Simulation summary

Crystal & System & Method & av. W–Cl bond distance [Å] & Average W–O(oxo) bond length [Å] & ⟨r(W–OH2)⟩ [Å] & Count of donated hydrogen bonds to outer-sphere water & Number of solute–outer water hydrogen bonds with the solute as acceptor \\
\hline
aqueous [WO$_2$Cl$_2$(H$_2$O)$_2$] complex & singlet state, octahedral geometry & B3LYP-D4/C-PCM with 12 explicit outer waters & 2.394 & 1.727 & 2.248 & 4 & 4 \\